DFT results

Compound & Space group & Case & Theory & Remark & Result \\
\hline
SrBiAsO5 & P-1 & point defect V_Sr^{0}, 32-atom cell & PBE0 & - & theoretical width of the largest electronic gap close to EF 3.332 eV; theoretical highest occupied to lowest unoccupied eigenvalue gap 1.363 eV; net spin magnetisation per cell 2 Bohr magnetons; highest spin moment of any atom 0.340 Bohr magnetons \\
cubic Rb2TiF6 & - & point defect V_Ti^{0}, 36-atom cell & DFT-HSE06 & doubtful & theoretical width of the largest electronic gap close to EF 2.341 eV \\
Tl3SCl & C2/m & point defect Ca_Tl (next to 3 S), 1 in 18 & DFT (LDA) & - & theoretical width of the largest electronic gap close to EF 0.321 eV; theoretical highest occupied to lowest unoccupied eigenvalue gap 0.000 eV \\
Mg2AgInSe4 & I-42m & - & DFT (LDA) & - & theoretical width of the largest electronic gap close to EF 1.012 eV; theoretical highest occupied to lowest unoccupied eigenvalue gap 1.012 eV \\